Calculations on the model's 16 C atoms bonded to five Ta in the electrode in a stack of monoclinic HfO2(001) between TaC(001) electrodes with PBEsol on r²SCAN geometries (remark: atoms' shifts narrowly missed their lab check; one small model of the interface) yield an avg. C 1s ΔBE (initial state, vs. electrode-interior avg.) of -0.23 eV, a C 1s ΔBE (initial state, min) vs. the electrode-interior average of -0.51 eV and a maximum initial-state contribution to the C 1s binding-energy shift, measured from the mean line inside the electrode of 0.05 eV.

Calculations on the model's 3 C atoms bonded to three Si and one O in the 4H-SiC in a stack of SiO2/4H-SiC (polar faces) with PBEsol on HSE06 geometries (remark: atoms' shifts narrowly missed their lab check; one small model of the interface) yield a mean initial-state C 1s binding-energy shift (relative to the mean line inside the 4H-SiC) of 1.40 eV, a lowest initial-state C 1s binding-energy shift (relative to the mean line inside the 4H-SiC) of 1.34 eV and a highest initial-state C 1s binding-energy shift (relative to the mean line inside the 4H-SiC) of 1.43 eV.